First-principles data

amorphous Al2O3 with 7.2 OH per nm², surface O atom (bonded to 3 Al; 3.3 Å below the adsorbate-free surface's top heavy atom) beside reacted Ta(NMe2)5 (turned into C10H31N5Ta (with H from the slab, on O)), coverage 0.45 per nm² by HSE06 ΔSCF on r2SCAN+rVV10 geometries (remark: its lab check passed, but had no case like this; one small patch, and a learned potential made the glass; the surface is metastable, as it has a lower form; other products may be lower) -> EB(O 1s) (adsorbate-free surface E_vac = 0, calibrated to one experimental line) 536.56 eV, XPS chemical shift of O 1s from the substrate component 0.57 eV
amorphous Si3N4 with 4.3 NH2 and 4.3 NH per 100 Å² of surface, reaction [C11H19O2]* + HfCp(NMe2)3 → NMe2* + [C11H19O2]Hf(C5H5)(NMe2)2 (HfCp(NMe2)3 = (cyclopentadienyl)tris(dimethylamido)hafnium) at a full inhibitor layer of 2,2,6,6-tetramethyl-3,5-heptanedione (enol) (bound by Hthd + NH2* → C11H19O2* + NH3; 1.7 per nm²), less one molecule per cell,, 1.16 nm² cell, gas at 10 Pa by transition-state theory on optB88-vdW//r2SCAN+rVV10 (remark: not checked against measurements; from a constrained structure, not a true saddle; its edge-sharing tetrahedra may be unusually reactive; one patch of a glass that a learned potential made; the reference layer relaxed to a lower form; the slab has a lower form; with estimated vibrations) -> log10 of the surface reaction rate constant relative to the adsorbed state, k in s⁻¹, T = 250 °C -40.4
HCOOH adsorbed on Cu(111) by optB88-vdW//rev-vdW-DF2 (remark: the same calculation in rev-vdW-DF2 missed its lab check) -> chemisorption or physisorption energy (negative if bound) -0.47 eV, E_f [H2O(g)/CH4(g)/H2(g) reference] 1.44 eV
surface decomposition of TaCl4* to TaCl3* + Cl* on the Al termination of Al3Ta(110) by harmonic transition-state theory on RPBE//rev-vdW-DF2 (remark: the program warned about an electronic state) -> decadic logarithm of the forward rate coefficient in s⁻¹ at 200 °C 8.2, decadic logarithm of the forward rate coefficient in s⁻¹ at 300 °C 9.1, decadic logarithm of the forward rate coefficient in s⁻¹ at 400 °C 9.7
ion-pair production in the gas phase (e + WO(NH2) → WO⁺ + NH2⁻ + e) by r2SCAN-D4//ωB97X-D3(BJ) (remark: not checked against measurements) -> reaction threshold energy from thermochemistry at 0 K 11.31 eV
gas-phase reaction BH2(OiPr) → BH(OiPr) + H by ωB97M(2)//PBE0-D3(BJ) (remark: not checked against measurements) -> bond dissociation enthalpy (BDE) at 298 K 435.7 kJ/mol
gas-phase reaction TiCl3(NEt2) → TiCl3 + NEt2 by a collision-limit estimate on r2SCAN-D4//PBE0-D3(BJ) (remark: not checked against measurements) -> common logarithm of an upper bound on the high-pressure-limit rate constant in s⁻¹ at 200 °C -14.5, common logarithm of an upper bound on the high-pressure-limit rate constant in s⁻¹ at 300 °C -8.7, common logarithm of an upper bound on the high-pressure-limit rate constant in s⁻¹ at 400 °C -4.5
gas-phase ion-pair dissociation e⁻ + PFCl → PCl⁺ + F⁻ + e⁻ by ωB97M-V//ωB97X-D3(BJ) (remark: not checked against measurements) -> reaction threshold energy from thermochemistry at 0 K 10.62 eV
MgO (space group Fm-3m, cubic), substitutional hafnium on the magnesium site, in its lowest form at each charge by hybrid DFT (HSE06) (remark: not checked against measurements) -> (+1/0) charge transition level above the VBM 6.36 eV, linear pressure coefficient of ε(+1/0) − E_VBM 7 meV/GPa, pressure coefficient of EC − ε(+1/0) 58 meV/GPa
F(ads) on tetragonal WSi2(112), Si-terminated by detailed balance with unit sticking on RPBE//rev-vdW-DF2 (remark: the same calculation in rev-vdW-DF2 missed its lab check on binding energies) -> desorption rate constant at 200 °C, log10(k/s⁻¹) -40.9, desorption rate constant at 300 °C, log10(k/s⁻¹) -31.2, desorption rate constant at 400 °C, log10(k/s⁻¹) -24.4
amorphous oxide with a metal composition of In:Ga:Zn = 1:3:2, O atom (bonded to 2 Ga and 1 Zn at 1.87 to 2.20 Å), defect-free, quenched sample 1 by DFT (r2SCAN) (remark: such values missed their lab check; a learned potential made the glass) -> ¹⁷O quadrupole coupling constant (C_Q) 5.68 MHz, EFG asymmetry parameter η 0.66
Heusler AlZrNi2 by RPBE (remark: the lattice has imaginary phonons at 295 K in one or more functionals) -> a 6.1758 angstrom [observed: a = 6.123 Å (Cu2MnAl type)]
amorphous SiO2 with 4.1 OH per nm², band of the antisymmetric C-H stretch of CH3 bonded to Si (4 modes per cell) at the reacting site after the step O-H* + SiMe3(NMe2) → O-SiMe2(NMe2)* + CH4, 1.5 nm² cell by r2SCAN+rVV10 (remark: one small patch, and a learned potential made the glass; the product may have lower forms) -> mean length of the bonds involved in the stretch 1.094 angstrom
InGaZnO4 (space group P2/m), Ga on Zn's site next to Mg on Zn's site, Ga and Zn ordered in rows, charge +1, atom: Ga with 5 O at 1.86 to 2.25 Å, part of the defect by r2SCAN ΔSCF (remark: such values missed their lab check, which had only other elements) -> Ga 2p core-level shift (CLS) referenced to the ideal bulk crystal 0.63 eV, Ga 2p initial-state CLS vs. defect-free bulk 0.61 eV, core-hole screening component of the gallium 2p XPS chemical shift vs. the defect-free crystal 0.02 eV
AlNi (space group Pm-3m, cubic), substitutional vanadium on the nickel site by PBEsol + defect scattering theory (remark: not checked against measurements; the functionals differ widely) -> dilute-limit defect resistivity per at.% 13.1 μΩ cm per at.%
Si (space group P6_3/mmc, hexagonal), extrinsic stacking fault (ESF) on (0001), repeated every 54 Å by DFT (r2SCAN) (remark: not checked against measurements; a shift away from the gap comes only from the repetition) -> calculated bandgap narrowing -0.023 eV, valence band maximum relative to that of the perfect crystal -0.021 eV, CBM shift relative to the perfect crystal 0.002 eV
ZrHfO4 (space group Pc, monoclinic), zirconium monovacancy, net spin 0 μB at charge -2 and 1 μB at charge -3, in a metastable form at charge -3 by HISS (remark: a lower electronic state was found; one charge is never the lowest (negative U); such values missed their lab check) -> Franck–Condon shift dFC in charge state -2, from the geometry of charge state -3 3.65 eV
splitting of surface-bound Si2H6 into 2 surface-bound SiH3 fragments on molybdenum(110) with a pre-existing oxygen coverage of 10.7 atoms per nm², 1.12 nm² cell by RPBE//rev-vdW-DF2 (remark: not checked against measurements; the layer rearranges into a higher form than its reference, and a lower one may exist; an adsorbate has partly split; an adsorbed state may be short-lived; it may split as it lands; the layer has a lower arrangement that the search missed) -> reaction energy at infinite separation of the adsorbed species -1.55 eV
substitutional nitrogen impurity (N_O) in amorphous In-Ga-Zn-O of composition In:Ga:Zn = 2:2:1, Fermi level at the conduction band minimum, against ½N2 and ½O2 by HSE06 (relaxed in HSE06) (remark: a learned potential made the glass; not checked against measurements, and a related check on crystals missed) -> σ(E_f) over sites, q = +1 0.39 eV, σ(E_f) over sites, q = 0 0.19 eV, σ(E_f) over sites, q = -1 0.31 eV
stack of MoSe2, WSe2 and WSe2 (bottom to top) in AbA BcB AbA stacking, sites lettered from the bottom, anions in capitals, strained to a common lattice by rev-vdW-DF2 with spin-orbit coupling (remark: not checked against measurements) -> share of the CBM partial charge density in layer 2 from the bottom 32 %, share of the CBM partial charge density in layer 3 from the bottom 15 %
reaction TaCp(CO)4* → TaCp(CO)3* + CO* on Si-terminated TaSi2(10-12) by rev-vdW-DF2 (remark: this method puts whole depositions too far uphill; the surface itself rearranges) -> reaction energy at infinite separation of the adsorbed species -1.70 eV
C at the symmetric Σ9 (114)[1-10] tilt GB in W (bcc), interstitial, 4.69 solute atoms per nm² by DFT (r2SCAN) -> smallest distance between an carbon atom and any tungsten atom 2.19 angstrom, Q_Bader of solute C -1.65 e, Δδn (normal expansion, relative to clean GB) 0.08 angstrom
HfN (space group Fm-3m, cubic), substitutional cobalt on the hafnium site, rich limits set by the pure elements or spontaneous vacancies, ignoring other compounds by RPBE on r2SCAN geometries (remark: not checked against measurements) -> solution energy of Co under Hf-rich conditions, relative to bulk Co 2.64 eV, solution energy of Co under N-rich conditions, relative to bulk Co 1.87 eV
3C-SiC:Bi (F-43m, 1.56% of C sites, [Bi] = 7.6×10²⁰ cm⁻³), periodic array of neutral dopants, at the undoped r2SCAN lattice, no spin-orbit coupling by HSE06 on r2SCAN geometries (remark: not checked against measurements) -> CBM shift upon doping, with host-core alignment -0.113 eV, unfolded spectral weight of the conduction band minimum 97 %, bismuth character of the conduction band edge 2.1 %